S2 V1 [P6̄m2, #187], at the lattice parameters of MoS₂ / PBEsol+DMFT / max. long-lived d moment (PM state) 0.488 μ_B / largest instantaneous d-shell magnetic moment 1.807 μ_B / quasiparticle mass enhancement factor m*/mb 1.504
Fe1 I1 S2 [C2/m, #12], ε_biax = +4.5% in the (001) plane / PBEsol+DMFT / max. long-lived d moment (PM state) 0.789 μ_B / largest instantaneous d-shell magnetic moment 1.747 μ_B / quasiparticle mass enhancement factor m*/mb 1.856
Ni1 S6 Ti3 [R3̄, #148], ε_biax = -0.8% in the (0001) plane / PBEsol+DMFT / max. long-lived d moment (PM state) 0.311 μ_B / largest instantaneous d-shell magnetic moment 1.504 μ_B / quasiparticle mass enhancement factor m*/mb 1.439
Al1 C1 N2 Ti2 [I4mm, #107], at 8 GPa / PBEsol+DMFT / max. long-lived d moment (PM state) 0.061 μ_B / largest instantaneous d-shell magnetic moment 1.461 μ_B / quasiparticle mass enhancement factor m*/mb 1.121
PbPdPt2O6 [Cmmm] / PBEsol+DMFT / max. long-lived d moment (PM state) 0.082 μ_B / largest instantaneous d-shell magnetic moment 0.865 μ_B / quasiparticle mass enhancement factor m*/mb 1.039
Ti3Au5 [P4/mmm], +1.5% shear strain between [001] and [100] / PBEsol+DMFT / max. long-lived d moment (PM state) 0.434 μ_B / largest instantaneous d-shell magnetic moment 1.699 μ_B / quasiparticle mass enhancement factor m*/mb 1.419
Ba1 Ni1 Se3 [P6₃/mmc, #194] / PBEsol+DMFT / max. long-lived d moment (PM state) 0.138 μ_B / largest instantaneous d-shell magnetic moment 0.979 μ_B / quasiparticle mass enhancement factor m*/mb 1.135
GdCoGe3 [I4mm] / PBEsol+DMFT / max. long-lived d moment (PM state) 0.075 μ_B / largest instantaneous d-shell magnetic moment 1.343 μ_B / quasiparticle mass enhancement factor m*/mb 1.106
Ni1 Si1 [Pmmn, #59], strained +2.25% in shear between [001] and [010] / PBEsol+DMFT / max. long-lived d moment (PM state) 0.010 μ_B / largest instantaneous d-shell magnetic moment 0.968 μ_B / quasiparticle mass enhancement factor m*/mb 1.112
Mn5Ga2C3 [R-3m] / PBEsol+DMFT / max. long-lived d moment (PM state) 1.668 μ_B / largest instantaneous d-shell magnetic moment 2.402 μ_B
TiNiCo2 [P4/mmm] / PBEsol+DMFT / max. long-lived d moment (PM state) 0.360 μ_B / largest instantaneous d-shell magnetic moment 1.616 μ_B / quasiparticle mass enhancement factor m*/mb 1.637
Al4 Co1 Ru5 [P4/mmm, #123] / PBEsol+DMFT / max. long-lived d moment (PM state) 0.951 μ_B / largest instantaneous d-shell magnetic moment 1.710 μ_B / quasiparticle mass enhancement factor m*/mb 1.629